Calculated properties

[phonons alone in r2SCAN, at 300 K] CuLuNi2Zn2 in #65: mean free path of electrons at 300 K in r2SCAN = 10.7 nm
[TASK] GeP4Si2 in #121: computed excess of the least direct gap over the band gap in TASK = 0.48 eV
[r2SCAN] N6Si2V3 in #160: density = 4.61 g/cm³, energy above competing phases = 91 meV/atom, cohesive energy = 5.93 eV/atom, states at Fermi level = 0.35 per eV per atom
[AMSET without the carriers' screening of phonons (r2SCAN's bands fitted to HSE06's, with spin-orbit coupling)] Au3InO6 in #12: mobility of electrons at 900 K by AMSET = 5 cm²/(V s), peak power factor with electrons at 900 K by AMSET = 8.5 μW/(cm K²), Seebeck coefficient with 10¹⁹ electrons per cm³ at 900 K by AMSET = -481 μV/K, peak figure of merit with electrons at 900 K for an assumed lattice = 0.55, mobility of electrons at 900 K by AMSET along the second-best axis = 7 cm²/(V s), rate at which polar phonons scatter electrons in the pure crystal at 900 K = 379.4 per ps
[r2SCAN] AsGaO4 in #109: density = 6.05 g/cm³, cohesive energy = 4.44 eV/atom; vs experiment: AsGaO4 (hexagonal, P3121): density = 4.2 g/cm³
[an independent-particle absorption spectrum (r2SCAN+rVV10, shifted to HSE06's gap)] Cl4S2SnZn2 in #115: computed height of the onset of absorption above the band gap = 0.26 eV, birefringence at 589 nm = 0.007, refractive index at 589 nm = 2.06
[Boltzmann equation in r2SCAN] ZnGaGeN3 in P21, temperature: 300: mean lattice thermal conductivity in r2SCAN at 300 K = 76.0 W/(m K), lattice thermal conductivity in its worst direction at 300 K by the Boltzmann equation in r2SCAN = 73.12 W/(m K), ratio of the best direction's lattice thermal conductivity to the worst's at 300 K by the Boltzmann equation in r2SCAN = 1.11, mean width of the phonons, as a share of their frequency, at 300 K by the Boltzmann equation in r2SCAN = 0.52 %, share of the lattice thermal conductivity that is tunnelling between modes at 300 K by the Boltzmann equation in r2SCAN = 0.45 %
[HSE06] KBC5 in P-6m2: computed least direct gap = 0.91 eV, density = 2.05 g/cm³, energy above competing phases = 11 meV/atom
[r2SCAN] Be6N3P in #206: volume = 9 Å³/atom
[r2SCAN+rVV10] Al2HfS4 in P3m1: volume = 22 Å³/atom
[r2SCAN] α-KLuO8W2 (remark: without LO-TO splitting): top optical phonon = 941 cm-1
[r2SCAN, intrinsic part, bands filled at 300 K] CN3Ta4 in #164: spin Hall conductivity in r2SCAN = -246 ħ/e S/cm, spin Hall conductivity in r2SCAN with the spin along its own flow = 349 ħ/e S/cm
[r2SCAN+U] BiCrMoO6 in #33: density = 6.91 g/cm³, energy above competing phases = 16 meV/atom
[the Bethe-Salpeter equation for an X-ray absorption spectrum (on r2SCAN's bands)] O4Ru in #15 (remark: at one of O's 2 sites): cross-section at the first peak of the O K edge by the Bethe-Salpeter equation = 3.96 Mb
[r2SCAN+U] Fe3O5 in #15: volume = 10 Å³/atom
[Boltzmann equation in PET-MAD, on a structure that the potential relaxed and DFT didn't] Mg2Sn3S8 in C2/m, temperature: 300: share of the lattice thermal conductivity that is tunnelling between modes at 300 K by the Boltzmann equation in a learned potential = 10.00 %, share of the heat-carrying phonons' scattering that is by four-phonon collisions at 300 K by the Boltzmann equation in a learned potential = 7.0 %, free path beyond which half of the heat is carried at 300 K by the Boltzmann equation in a learned potential = 29.6 nm, lattice thermal conductivity along a at 300 K by the Boltzmann equation in a learned potential = 3.04 W/(m K), lattice thermal conductivity along b at 300 K by the Boltzmann equation in a learned potential = 4.19 W/(m K), lattice thermal conductivity along c at 300 K by the Boltzmann equation in a learned potential = 1.24 W/(m K)
[r2SCAN+rVV10] CsAg3Hg2SnAs4Se12 in P-42c: free path beyond which half of the heat is carried at 300 K by the Boltzmann equation in r2SCAN = 8.3 nm, share of the heat-carrying phonons' scattering that is by four-phonon collisions at 300 K by the Boltzmann equation in r2SCAN = 19.0 %
[r2SCAN] CaHf6TiCo6PtSb7As in R3m: volume = 19 Å³/atom
[r2SCAN+U] Ge3Ni2O8 in #12: energy of formation = -1.7 eV/atom
[r2SCAN+rVV10] BF7S in #81, (111) surface plane: surface energy = 0.1 J/m2
[r2SCAN+U] Ga2Ge2Ni2O9 in #165: net moment = 0.0 μB/atom
[r2SCAN, quasi-harmonic to first order] MgAl2S4 in Imma: mean linear thermal expansion at 300 K by r2SCAN = 6.4 10⁻⁶/K, mean linear thermal expansion from 300 to 1000 K by r2SCAN = 7.5 10⁻⁶/K, mean Grüneisen parameter at 300 K by r2SCAN = 0.42, thermal pressure coefficient at 300 K by r2SCAN = 0.64 MPa/K
[r2SCAN] Al4Be2Fe in #63: highest vibration at Γ, without the longitudinal shift = 510 cm⁻¹, lowest optical vibration = 41 cm⁻¹, root-mean-square frequency of the vibrations = 321 cm⁻¹
[r2SCAN+U+rVV10] Cu2AlO3 in Pmmn: lowest optical vibration = 94 cm⁻¹